DFT results

Within DFT-r2SCAN, HfNi4Zn (#216) is found to have a spin polarization of the current (negative for minority spin) of 0.00 %, a lowest plasma frequency ωp along any direction of 3.52 eV, a maximum directional plasma frequency ωp,max of 3.52 eV, a resistivity × mean free path (ρλ) of 12.1 10⁻¹⁶ Ω m², a (ρλ)_min (best transport axis) of 12.1 10⁻¹⁶ Ω m² and a ρλ along the worst axis of 12.1 10⁻¹⁶ Ω m².
Within DFT-r2SCAN, the (21-31) face of LaRh (#194) is found to have a specific surface energy of 0.32 J m-2.
Within r2SCAN+U, Li3BiW4O16 (#13) is found to have a calculated bandgap of 1.26 eV.
Within DFT-r2SCAN, a dilute Cu solute in HfTa2C3 (#12) is found to have a dissolution energy of copper of 2.94 eV, a solution energy of Cu referenced to its chemical potential at saturation of 2.94 eV, a Cu solute misfit volume ΔV of 8.7 Å³ and a heat of solution at saturation minus that from the element of 0.00 eV.
Within DFT-PBEsol, VPtB3 (Cmcm) is found to have a net magnetic moment μ of 0.00 μB/atom.
HgZnGe2O6 (#15) was studied in DFT-HSE06, where its calculated smallest direct gap equals 3.21 eV and its calculated band-gap energy (incl. SOC) equals 3.08 eV.
Within DFT-r2SCAN, TaNbO5 (#62) is found to have a cell volume per atom of 17.8 Å^3/atom.
The (100) face of Sc5ZrN4 (#22) was studied in r2SCAN+rVV10, where its specific surface energy equals 1.63 J m-2.
ScAlN2 (#186) was studied in DFT-r2SCAN, where its net magnetic moment μ equals 0.00 μB/atom.
Within r2SCAN+rVV10, the (0001) surface of Ca19Pb3HgSn6As8Se16 (R-3m) is found to have an IP of 4.56 eV.
Within DFT-r2SCAN, the (221) face of Mg3Pt (#221) is found to have a work function φ of 3.56 eV.
Within DFT-r2SCAN, Hf10Ga3Sn2C6 (P-6m2) is found to have a cell volume per atom of 16.2 Å^3/atom.
Within DFT-HSE06, NbCu3Po4 (#215) is found to have a calculated smallest direct gap of 1.78 eV.
Within DFT-r2SCAN, the (001) surface of SrScGe (I4/mmm) is found to have a work function φ of 2.29 eV.
Within DFT-r2SCAN, CsZr8Te9 (#187) is found to have a calculated bandgap of 0.00 eV.
AlSb was studied in an optimally tuned hybrid (PBE-based), where its tuned short-range Fock exchange fraction α equals 26.8 % and its WF spread Ω for the orbital used to tune the hybrid equals 3.82 Å².
Ba2Sc2O5 (#65) was studied in DFT-r2SCAN, where its modulus of elasticity in shear equals 58 GPa and its elastic modulus (E) equals 148 GPa.
Bi13O20 (#146) was studied in DFT-HSE06, where its calculated bandgap equals 2.44 eV.
Within DFT-HSE06, Ca2Al2O5 (#55) is found to have a calculated smallest direct gap of 5.34 eV.
Within RPBE, the (0001) face of Hf8Zr8C12F9 (#146) is found to have a RPBE-calculated adsorption energy E_ads for CO of -0.02 eV.
The (01-15) face of BaCaMgMoO6 (#146) was studied in DFT-r2SCAN (remark: may be polar), where its specific surface energy equals 1.11 J m-2.
Within DFT-r2SCAN, Ca2WTeO8 (I-4) is found to have a high-frequency dielectric constant ε∞ (r2SCAN) of 3.59.
NaGaSiO4 (#146) was studied in DFT-r2SCAN, where its cell volume per atom equals 13.1 Å^3/atom.
CuAlSi2P4 (I-42m) was studied in DFT-r2SCAN, where its calculated bandgap equals 0.81 eV.
Within DFT-r2SCAN, ScZr5O6 (#189) is found to have a net magnetic moment μ of 0.00 μB/atom.
CuZn2AlSe4 (I-42m) was studied in r2SCAN+rVV10, where its cell volume per atom equals 21.9 Å^3/atom.
The (611) surface of Ca4Sb3 (I-43d) was studied in DFT-r2SCAN, where its specific surface energy equals 0.62 J m-2.
Within DFT-r2SCAN, MnPt5 (#65) is found to have a net magnetic moment μ of 0.86 μB/atom.
Within DFT-r2SCAN, Ti3Al7Si2 (#71) is found to have a bulk modulus K of 122 GPa.
Within DFT-r2SCAN, ScNiAs (F-43m) is found to have a cell volume per atom of 16.2 Å^3/atom.
Within r2SCANh, Cu4Mg8Al3SiSe16 (#1) is found to have a calculated band-gap energy (incl. SOC) of 1.83 eV, a ρ_calc of 3.97 g/cm3 and a decomposition energy (negative if stable) of 60 meV/atom.
Within DFT-HSE06, In2SbSeS (P-3m1) is found to have a calculated bandgap of 0.53 eV.